Task: estimate the PBE result for orthorhombic EuPtBi [Pnma, No. 62].
Answer: enthalpy of formation -0.83 eV atom⁻¹

Q: What does r2SCAN+rVV10 give for KLiP2S6 [P1]?
A: The total magnetic moment per atom is 0.00 μ_B/atom.